Within PBEsol, the Mg<sub>3</sub>SSe<sub>2</sub>(010) surface [Cc] (film 6.2 angstroms in thickness) is found to have a surface energy of 0.58 J/m2. aluminum niobate [C2/c] was studied in HSE06 (remark: doubtful), where its mean electron effective mass equals 4.18 m_e. Within PBEsol, the (0001) surface of Ru6Pt [R-3m] (15.4 Å film) is found to have a density of states within about 0.2 eV of the Fermi level of 1.113 states/eV per atom. A neutral As vacancy (site 4 of 4) in InGa4NAs4 [R3m] (40-atom cell, from the pure elements) was studied in LDA (remark: doubtful: it includes the strain energy of another functional's geometry), where its formation energy equals 2.98 eV.